Simulation summary

BaSrHf2O6 (P4/mmm), under uniaxial strain of +2% in the [110] direction by r2SCAN -> avg. transverse strain εT -0.489 %